First-principles data

O vacancy near the interface of SiO2 on Si3N4 (model 2), 2-coordinated site (all Si) in amorphous SiO2, 2.2 Å away from interface 1; r²SCAN (remark: one site in one model; shallow levels aren't counted); q(EF = E_VBM), a-Si3N4 0.00 e; charge state of lowest formation energy at the conduction band minimum of amorphous Si3N4 -1 e
Ge dangling bond with mixed back-bonding (two Si, one Ge) near SiO2-covered relaxed Si0.5Ge0.5(001), 1.4 Å into the Si0.5Ge0.5 from interface 1, total charge 0, reaction: Ge• + HF → Ge-F + H; r²SCAN (remark: one path at one site in one model; the released atom ends up bonded, not free; only H's modes are counted; not checked against measurements); ΔZPE of the forward barrier for H -0.199 eV; ΔZPE of the forward barrier for D -0.141 eV; zero-point shift of the backward barrier, protium -0.106 eV; zero-point vibrational energy correction to the reverse activation barrier, deuterium isotope -0.075 eV; change in reaction energy due to zero-point energy, for hydrogen -0.092 eV; zero-point energy correction to the reaction energy, with deuterium -0.065 eV